1. pristine monoclinic HfO2(001), surface O atom (bonded to Hf, and to Ge of the adsorbate; 0.6 Å above the adsorbate-free surface's top heavy atom) beside reacted GeH4 (split into GeH3 (on O) and H (on Hf)), coverage = 0.95/nm2: r²SCAN+rVV10 (remark: the surface is metastable, as it has a lower form; other products may be lower) bond length O-Hf 1.93 Å, bond length O-Ge (to the adsorbate) 1.76 Å